Calculated properties

Task: estimate the PBEsol result for LiFeBr2I2 (C2) (-1.5% biaxial strain in the (001) plane).
Answer: m_e* 3.75 mₑ

Task: estimate the r2SCAN+D3(BJ) result for C18H4Cl4N4S4 (P-1) (at 2 GPa) (remark: doubtful: the cell isn't fully relaxed).
Answer: m_e* 1.24 mₑ

Task: estimate the PBEsol result for lanthanum yttrium oxide (LaYO3) (Imma) (+1% biaxial strain in the (100) plane).
Answer: m_e* 0.67 mₑ

Q: What does r²SCAN give for 2H-LiTaS2 (P63/mmc) (-1.5% uniaxial strain along [1-100], other dimensions held) (remark: doubtful)?
A: The m_e* is 0.48 mₑ.

Q: What does r²SCAN give for MgTiP2O8 (C2/m)?
A: The m_e* is 2.66 mₑ.

Q: What does GLLB-SC give for Te2SeSO8 (Cm)?
A: The m_e* is 0.65 mₑ.

Q: What does rev-vdW-DF2 give for sulphur (S) (Cmcm)?
A: The m_e* is 0.28 mₑ.

Q: What does r²SCAN give for Lu2AlNbO7 (Cm) (remark: doubtful)?
A: The m_e* is 2.74 mₑ.

Q: What does MGGAC give for C10H12P2O4 (P-1)?
A: The m_e* is 1.57 mₑ.

Q: What does HSE03 give for Sn3S5Te (P31m)?
A: The m_e* is 0.39 mₑ.

Task: estimate the HSE06 result for Mg2CdSn3O6 (Cm).
Answer: m_e* 0.29 mₑ

Task: estimate the r²SCAN result for zinc(II) oxide (ZnO) (P3m1) (+2.4% uniaxial strain along [11-20], other dimensions held).
Answer: m_e* 0.18 mₑ
In the lab, unstrained ZnO (wurtzite, P63mc) shows an electron mass of 0.24 m_e.

Task: estimate the PBEsol result for Ga2SbP (Pmc21) (on the lattice of Ga2AsP) (remark: doubtful: the gap is so narrow that the bands may be inverted).
Answer: m_e* 0.23 mₑ

Task: estimate the PBEsol result for Zn4S2SeTe (P3m1).
Answer: m_e* 0.11 mₑ

Q: What does PBEsol give for CsRbPtC2 (P3m1)?
A: The m_e* is 0.32 mₑ.

Task: estimate the MGGAC result for C26H18Se2 (P-1) (remark: doubtful).
Answer: m_e* 7.88 mₑ